First-principles data

PBE gives the (100) face of IrMn2Mg in Ama2 (9.0 Å film) (remark: not the ground state) a computed bandgap of 0.00 eV.